Computed values

compound  symmetry  system  method  remark  result
Au  -  (111) film, about 12 Å thick, with Pt for the outermost Au  r2SCAN  doubtful  D(E) averaged from about 0.2 eV below to about 0.2 eV above EF 0.476 states/eV per atom
L11 NiCu  R-3m  (11-20) surface, 6.2 Å film  PBEsol  doubtful  D(E) averaged from about 0.2 eV below to about 0.2 eV above EF 1.277 states/eV per atom; maximum site-projected spin moment 0.002 μ_B; spin polarization near EF -47.98 %